Computed values

r2SCAN+rVV10 predicts that RbMnFeS3 (C2/m) has a net magnetic moment μ of 0.0 μ_B/atom.